DFT results

MACE-MPA-0 (machine-learned potential) run on Sn₃CGe₂ [P3m1, trigonal], substitutional aluminum on the tin site (next to 4 Ge), 1 out of 12 finished: substitution energy = -0.11 eV
DFT (PBE) run on GaAlO3 [Cm], Ti substituting for Ga (4-fold site), 1 in 6 (remark: doubtful: it includes the strain energy of another functional's geometry) finished: substitution energy = -1.46 eV